{"compound": "m-ZrO2", "system": "complex of a Ti-for-Zr substitution and a Mg-for-Zr substitution, charge -1, spin 1/2, about C1 symmetry, nucleus: Mg with 6 O at 2.10 to 2.27 Å, part of the defect, 2.17 Å from the atom with the most spin", "method": "r2SCAN on HSE06 geometries", "remark": "this charge is never the stable one", "²⁵Mg quadrupolar coupling constant CQ [MHz]": -5.92, "N↑ − N↓ in the atom's Voronoi cell [electrons]": -0.004}